Simulation summary

When ScMnCo2 (space group P4/mmm) is calculated with DFT (r2SCAN), the magnetization M is 1.1 μ_B/atom.